Crystal  Space group  Case  Method  Remark  Highest Γ-point phonon frequency [cm⁻¹]
In2GaAsPSb  Cm, no. 8  +3.38% shear, axes [100] and [010]  PBEsol  without LO-TO splitting  336
Fe2CoSn  F-43m  -  r2SCAN  without LO-TO splitting  248